Simulation summary

Task: estimate the mBEEF result for a hexagonal SnCaLi(112̄0) slab (space group P6̄m2) (9.7 Å film).
Answer: ionization energy 3.56 eV

Q: What does GGA-PBEsol give for the (110) surface of HfAg4Zn5 (space group P4/mmm) (6.5 Å film)?
A: The surface energy is 1.25 J/m².

Q: What does r²SCAN give for Ge at the In position in tetragonal In₂AgNaTe₄ (space group I4̄2m) (1 in 8)?
A: The lattice constant a is 6.431 Å, the lattice constant c is 13.86 Å, the mean distance from the doped site to its 4 nearest neighbours is 2.738 Å and the change in volume per atom is -0.439 %.

Task: estimate the LDA result for the (10-10) surface of MgYAu2 (space group P63/mmc) (4.0 Å film) (remark: doubtful: it includes the strain energy of another functional's geometry).
Answer: surface energy 1.88 J/m²

Q: What does HSE06 give for a monoclinic RuO₂(001) slab (space group C2/m) (10.8 Å film)?
A: The work function is 5.83 eV.
Experiment gives RuO2 (tetragonal, P42/mnm) a work function of 5.2 eV.

Q: What does HSE06 give for In at the Tl position in trigonal ZrTl₂F₆ (space group P3̄m1) (1 in 6)?
A: The substitution energy is 0.47 eV.

Task: estimate the r²SCAN+D3(BJ) result for monoclinic Hf₂ZrSeS₅ (space group Cm).
Answer: formation energy -1.83 eV per atom

Q: What does GGA-PBEsol give for a tetragonal Ag₄LaMg₅(110) slab (space group P4/mmm) (9.3 Å film)?
A: The work function is 3.75 eV.